Rb2NaAgTiS4 (C222) by LDA => hole effective mass (harmonic mean over directions) 0.977 m_e
MgAg<sub>2</sub>GeSe<sub>2</sub>Te<sub>2</sub> (C2) by TASK => hole effective mass (harmonic mean over directions) 0.371 m_e
VAg<sub>3</sub>S<sub>3</sub>Se (R3m) by vdW-DF3-opt1 => hole effective mass (harmonic mean over directions) 0.666 m_e
GaNaSbH (P3m1) by TASK => hole effective mass (harmonic mean over directions) 0.171 m_e